Computed values

CuPdY$_3$ in R3 by r2SCAN meta-GGA (remark: the magnetic order is undecided) → maximum on-site magnetic moment 0.04 μ_B, μ_0M_s 0.03 T, absolute spin polarisation at the Fermi level 2 %
S$_2$Zr$_9$ in I4$_1$/amd, (211) face by r2SCAN meta-GGA → E$_{surf}$ 1.67 J m-2
Ta41Sb6Se10 in C2 by r2SCAN meta-GGA → V/N 20.2 Å³/atom
O$_5$SSn in C2/c, (110) face by r2SCAN meta-GGA → E$_{surf}$ 0.45 J m-2
CuGa$_3$Nd$_2$ in Imm2 by DFT (PBEsol) → V/N 21.3 Å³/atom
BrFGa$_2$La$_5$Ni$_2$PtSi$_3$ in R3m, (0001) face by r2SCAN+rVV10 → E$_{surf}$ 0.31 J m-2
CoSeTe in Pca2$_1$ by r2SCAN meta-GGA → K$_0$ 76 GPa
BaSr2TiO5 in P4/ncc, (100) surface by r2SCAN+U → E$_{surf}$ 0.86 J m-2